When Ba4PbBi3O12 [C2/m, No. 12] is calculated with DFT-r2SCAN, the cell volume per atom is 16.4 A^3/atom.
When wurtzite MgSe [P63mc, No. 186] is calculated with DFT-r2SCAN, the cell volume per atom is 26.2 A^3/atom.
When Zn2SnGeP4 [I-4, No. 82] is calculated with r²SCAN+rVV10, the cell volume per atom is 21.0 A^3/atom.
We ran DFT-PBEsol on LaCo2Ga9 [P6/mmm, No. 191] and found that its cell volume per atom is 16.6 A^3/atom.
We ran DFT-r2SCAN on Sc4Mg3Zn [P4/mmm, No. 123] and found that its cell volume per atom is 22.0 A^3/atom.
We ran DFT-r2SCAN on Ag6CdGa [P4/mmm, No. 123] and found that its cell volume per atom is 17.4 A^3/atom.
When LaBiSb [P4/nmm, No. 129] is calculated with r²SCAN+rVV10, the cell volume per atom is 31.6 A^3/atom.
When MnCo2Al4 [I4/mmm, No. 139] is calculated with DFT-r2SCAN, the cell volume per atom is 12.6 A^3/atom.
When Fe6GaAl5 [Cmmm, No. 65] is calculated with DFT-r2SCAN, the cell volume per atom is 12.8 A^3/atom.
When Sc2Ni2Zn [Immm, No. 71] is calculated with DFT-r2SCAN, the cell volume per atom is 15.7 A^3/atom.
We ran DFT-r2SCAN on half-Heusler CoMnTe and found that its cell volume per atom is 16.6 A^3/atom.
We ran DFT-r2SCAN on Ru2CrSn [Fm-3m] and found that its cell volume per atom is 14.8 A^3/atom.
When CaCu2O3 [Cmmm] is calculated with r²SCAN+U, the cell volume per atom is 11.9 A^3/atom.
When Mg6Cd3Tl [P21/m, No. 11] is calculated with DFT-r2SCAN, the cell volume per atom is 21.7 A^3/atom.
When Mn3Co4Ge [I4/mmm] is calculated with DFT-r2SCAN, the cell volume per atom is 12.1 A^3/atom.
We ran DFT-r2SCAN on GdRuSn [P4/nmm] and found that its cell volume per atom is 23.2 A^3/atom.